{"formula": "WSSe", "sg": "Pm, No. 6", "case": "two-dimensional crystal, 4 layers thick", "xc": "DFT-LDA", "remark": "doubtful", "ionization potential [eV]": 5.39}
{"formula": "Hf2Pt2S3Se5", "case": "As_S (site 1 of 3) in a sheet, 1-in-9 replacement", "xc": "HSE06 hybrid DFT", "ionization potential [eV]": 6.11}
{"formula": "CsYMnBr6", "sg": "P312", "case": "(11-20) surface, 3.5 Å film", "xc": "HSE06 hybrid DFT", "ionization potential [eV]": 6.82}
{"formula": "HgZnSe2", "case": "(100) surface slab, thickness ≈ 11 Å, indexed as {10-10} in the underlying hexagonal cell, S substituted for the outermost Se", "xc": "HSEsol", "ionization potential [eV]": 6.25}
{"formula": "IrAlF6 (10-10)", "sg": "R-3, No. 148", "case": "7.1 Å thin film", "xc": "r2SCAN+rVV10", "ionization potential [eV]": 7.20}
{"formula": "Ag2GeS3 (010)", "sg": "Cc, No. 9", "case": "6.0 Å thin film", "xc": "rev-vdW-DF2", "ionization potential [eV]": 5.76}
{"formula": "ZrS2Br2", "case": "Cl substituting for Br in a sheet, 3.57% Cl", "xc": "TASK", "remark": "doubtful: the result may have an error that comes from the set-up or the analysis", "ionization potential [eV]": 6.51}
{"formula": "CuTa2O6", "sg": "P-1", "case": "(100) surface, 10.9 Å film", "xc": "r2SCAN meta-GGA", "remark": "not the ground state", "ionization potential [eV]": 6.18}
{"formula": "CdSnO2 (100)", "sg": "P21/m, No. 11", "case": "11.9 Å thin film", "xc": "r2SCAN+D3(BJ)-ATM", "ionization potential [eV]": 4.52}
{"formula": "Tl2HSBr", "sg": "P21/m", "case": "(100) surface, 6.0 Å film", "xc": "r2SCAN+rVV10+SOC", "ionization potential [eV]": 5.19}
{"formula": "CuCdGaS3", "sg": "Cm", "case": "(010) surface, 3.8 Å film", "xc": "DFT-LDA", "ionization potential [eV]": 5.48}
{"formula": "CaHgBr2 (11-20)", "sg": "R-3m, No. 166", "case": "8.3 Å thin film", "xc": "r2SCAN meta-GGA", "ionization potential [eV]": 5.18}
{"formula": "Pb2HgS3 (010)", "sg": "C2/m, No. 12", "case": "14.8 Å thin film", "xc": "r2SCAN meta-GGA", "ionization potential [eV]": 5.08}
{"formula": "RhTeBr", "case": "two-dimensional crystal", "xc": "DFT (PBEsol)", "ionization potential [eV]": 5.34}
{"formula": "Hf2PtS3Se3", "case": "sheet", "xc": "r2SCAN meta-GGA", "ionization potential [eV]": 5.99}
{"formula": "CsI2Br (001)", "sg": "Pnma, No. 62", "case": "9.7 Å thin film", "xc": "HSE06 hybrid DFT", "ionization potential [eV]": 6.68}